Calculated properties

LuAlCO (P6₃mc, No. 186); DFT-PBEsol; K0 170 GPa
TaNb₅S₆ (P3̄1m, No. 162); PET-OMat-S (machine-learned potential); K0 175 GPa
SrRhGa (P4/nmm, No. 129); DFT-PBEsol; K0 41 GPa
BaLi₂Se₂ (I4/mmm, No. 139); PET-OMAD-S (machine-learned potential); K0 38 GPa
In₃GaS₄ (R3m, No. 160); HSE06+D3(BJ); K0 37 GPa
Ba₂TeI₂ (R3̄m, No. 166); rVV10; K0 18 GPa
Al₇N₂P₄As (R3m, No. 160); PET-OMat-S (machine-learned potential); K0 90 GPa
Nb₆TeSe (Pm3̄, No. 200); PET-OMAD-S (machine-learned potential); K0 168 GPa
Y₄HfZrP₆ (Cmmm, No. 65); DFT-HSE06; K0 109 GPa
Zn2SbTe (P-6m2); MACE-MPA-0 (machine-learned potential); K0 46 GPa
MgZr₃ (P6̄m2, No. 187); DFT-PBEsol; K0 77 GPa
Co₅PtCu₆ (P6̄2m, No. 189); MACE-MPA-0 (machine-learned potential); K0 176 GPa
Te4SbAs3I4 (Cm); SevenNet-l3i5+D3(BJ) (machine-learned potential); K0 20 GPa
NbV₅Sn₂ (P4̄m2, No. 115); PET-OMat-S (machine-learned potential); K0 142 GPa
CaY₂InS (P4/mmm, No. 123); DFT-HSE06; K0 58 GPa
CdMg₃S₃Se (R3m, No. 160); SevenNet-0 (machine-learned potential); K0 52 GPa
Hf₂Zr₂N₃ (I4/mmm, No. 139); MACE-MPA-0 (machine-learned potential); K0 220 GPa
K₂TaNb₅O₁₆ (P1, No. 1); DFT-PBEsol (remark: doubtful: the cell isn't fully relaxed); K0 91 GPa
Ba₃Au₂Cd₂As₄ (P3̄m1, No. 164); DFT-PBEsol; K0 56 GPa
Pt₅Sn (P6̄2m, No. 189); PET-OMat-S (machine-learned potential); K0 201 GPa
In₃GaP₃Sb (Pm, No. 6); PET-MAD-S 1.6 (machine-learned potential); K0 59 GPa
Sc2LaCu (P4mm); DFT-PBEsol; K0 55 GPa
Rh₂CoNi (C2/m, No. 12); DFT-PBEsol; K0 246 GPa
NaBeP (P4/nmm); PET-OMat-S+D3(BJ) (machine-learned potential); K0 58 GPa